Calculated properties

SCAN+rVV10 run on ZrSe2 (zirconium(IV) selenide) (space group I-42d, tetragonal) finished: volume = 32.1 Å³ per atom